{"compound": "IGZO", "space_group": "#160", "system": "substitutional chromium impurity at the gallium site (CrGa), ordered configuration, +1 charge state, 2 unpaired spins", "method": "DFT-HSE06", "shortest Cr–O distance around Cr (×3) [Å]": 1.79, "stretching force constant between chromium and each of its 3 nearest oxygen atoms [eV/Å²]": 15.2, "interatomic distance r(Cr–O) to the 4th closest O atom [Å]": 1.94, "spring constant along the line from chromium to the 4th closest oxygen atom [eV/Å²]": 3.5, "interatomic distance r(Cr–O) to the 5th closest O atom [Å]": 1.96, "spring constant along the line from chromium to the 5th closest oxygen atom [eV/Å²]": 3.5}
{"compound": "polar Pca2₁ Hf0.5Zr0.5O2 containing Lu on 6.25% of cation sites together with compensating O-site vacancies on 1.56% of O sites", "system": "zero pressure, one Hf15Zr15Lu2O63 SQS", "method": "r²SCAN+rVV10", "mean Born charge of lutetium [e]": 3.86, "mean Born charge of hafnium [e]": 5.21, "mean Born charge of zirconium [e]": 5.30, "mean Born charge of oxygen [e]": -2.63}
{"compound": "α-quartz germanium(IV) oxide", "space_group": "#152", "system": "interstitial aluminum (Al_i)", "method": "r²SCAN with HSE06 band edges", "remark": "a lower state may be missing; an unsure finite-size correction; the host's gap may be too narrow; the carriers probably lie mostly on the host's atoms", "E(+3/+1) - E_VBM [eV]": 2.78, "E_CBM - E(+3/+1) [eV]": 2.71}
{"compound": "CdSe", "space_group": "F-43m", "system": "twin lamella three spacings thick on (111), both faces together", "method": "PBEsol on r²SCAN geometries", "fault-induced potential step ΔV (electron potential energy), crossing towards the cation face [eV]": 0.046}
{"compound": "otherwise H-terminated 4H-SiC(000-1) with bilayer steps", "system": "reaction CH3* + H* → CH4(g) (recombinative desorption) at an atom of a step's edge and the lower terrace's nearest (Si-CH3 and C-H), in-plane supercell area 2.62 nm²", "method": "r²SCAN+rVV10", "remark": "a state with two lone dangling bonds may have a lower, spin-polarized form", "difference in zero-point energy between the separated products and the reactant state (products minus reactant) [eV]": -0.11}
{"compound": "self-trapped holes (a peroxide at charge +2) in amorphous In-Ga-Zn oxide (In:Ga:Zn = 2:1:3)", "system": "on atoms within a few Å of an O site at the top of the valence band, originally bonded to Zn at 2.00 Å, Zn at 2.00 Å, Zn at 2.05 Å, In at 2.14 Å, Fermi level at the conduction band minimum, against the perfect film", "method": "DFT-HSE06", "remark": "a learned potential made the glass; not checked against measurements, and a related check on crystals missed; one site in one model", "formation energy of the defect in the +2 charge state [eV]": 2.83}
{"compound": "polar Pca2₁ ZrO2 containing Sr on 3.12% of cation sites together with compensating O-site vacancies on 1.56% of O sites", "system": "(111) thin film under 0% biaxial strain, one quasirandom Zr31SrO63 supercell", "method": "r²SCAN+rVV10", "mean Bader charge on Sr atoms [e]": 1.59, "mean Bader charge on Zr atoms [e]": 2.69, "mean Bader charge on O atoms [e]": -1.35}
{"compound": "the gas-phase dissociative electron attachment e⁻ + TaClBr2 → TaClBr⁻ + Br", "method": "CCSD(T)//ωB97X-D3(BJ)", "remark": "not checked against measurements; a ground state's spin is unsure", "thermodynamic threshold (T = 0 K) [eV]": 2.36}
{"compound": "In-Ga-Zn oxide (amorphous, 1:3:6 metal atomic ratio)", "system": "O atom (bonded to 1 In, 1 Ga and 1 Zn; 3.63 Å from the defect) at an O vacancy (charge +2; the missing O was bonded to 1 In and 2 Zn; nearest metals In at 2.1 Å, Zn at 2.3 Å, Zn at 3.0 Å, Ga at 3.3 Å and Zn at 3.4 Å)", "method": "LAK on r²SCAN geometries", "remark": "such values missed their lab check; a learned potential made the glass; the sign means little, as η is near 1", "¹⁷O quadrupolar coupling constant C_Q [MHz]": -4.28}
{"compound": "clean ruthenium (0001) surface", "system": "reaction Ru(EtCp)(NC4H4) → Ru(EtCp)* + NC4H4* (Ru(EtCp)(NC4H4) = (ethylcyclopentadienyl)(pyrrolyl)ruthenium) at a full inhibitor layer of acetic acid (bound by AcOH → C2H3O2* + ½ H2; 7.6 per nm²), 1.57 nm² supercell, gas pressure 10 Pa", "method": "transition-state theory on rev-vdW-DF2//r²SCAN+rVV10", "remark": "not checked against measurements; a structure isn't fully relaxed; a surface atom is drawn up, over an unknown barrier; from a constrained structure, not a true saddle; its electronic state is in doubt; the final products' energy is unknown; the inhibitors move aside, over an unknown barrier; with estimated vibrations", "common logarithm of the net per-site reaction rate in s⁻¹ at 150 °C, competition from other reactions ignored": -92.4, "common logarithm of the net per-site reaction rate in s⁻¹ at 250 °C, competition from other reactions ignored": -75.0, "common logarithm of the net per-site reaction rate in s⁻¹ at 350 °C, competition from other reactions ignored": -63.1}
{"compound": "gaseous PH3", "system": "name: phosphine", "method": "B2GP-PLYP-D3(BJ)//ωB97X-D3(BJ)", "remark": "not checked against measurements", "adiabatic IP [eV]": 9.68}
{"compound": "diamond-cubic Ge", "space_group": "Fd-3m", "system": "Cd on Ge's site, charge -2, no free-carrier scattering", "method": "r²SCAN + T-matrix and Boltzmann transport", "remark": "this method missed its lab check on dopants that give free carriers", "defect concentration for a 10% reduction in lattice thermal conductivity at 300 K [per cm³]": 7.6e+18, "defect concentration for a 50% reduction in lattice thermal conductivity at 300 K [per cm³]": 1.9e+20}
{"compound": "gaseous As(iPr)Cl2", "system": "name: dichloro(isopropyl)arsine", "method": "CCSD(T)//ωB97X-D3(BJ)", "vertical IP [eV]": 9.56}
{"compound": "gas-phase As(SH)2 fragmentation yielding As(SH) and SH", "method": "ωB97M-V//ωB97X-D3(BJ)", "remark": "not checked against measurements", "energy required to break the bond at T = 0 K [eV]": 2.53}
{"compound": "gaseous ZrCl2", "system": "name: zirconium dichloride", "method": "ωB97M-V without VV10//ωB97X-D3(BJ)", "remark": "not checked against measurements", "mean static electronic polarizability volume α′ [Å^3]": 13.9}
{"compound": "reaction Al(CH3)3Cl* + TiCpCl2* → Ti(CH3)CpCl2* + Al(CH3)2Cl* on Al-terminated Al3Ti(110)", "method": "r²SCAN+rVV10//rev-vdW-DF2", "remark": "the same calculation in rev-vdW-DF2 missed its lab check; may include the slab's own magnetism; only an estimate, as no saddle converged", "Ea relative to separately adsorbed reactants [eV]": 1.69}